Simulation summary

Task: estimate the PET-MAD-S 1.6 (machine-learned potential) result for cubic lanthanum oxide.
Answer: lowest optical phonon frequency at Γ (imaginary shown as negative) 70.05 cm^-1